Computed values

1. copper (Cu) in Fm-3m, No. 225, pair of substitutional W and P atoms on the Cu sublattice, separated by 2.44 Å, their lattice sites by 2.53 Å, 4 host atoms adjacent to both, 108-site supercell: r2SCAN meta-GGA minimum P-Cu distance 2.49 Å, off-center displacement of P 0.03 Å